DFT results

With DFT-PBEsol, we obtain for YAl3C3 (P63/mmc) a cell volume per atom of 12.4 A^3/atom. With PET-MAD-S 1.6 (machine-learned potential), we obtain for HfWSi4 (C2/m) a bulk modulus K of 149 GPa.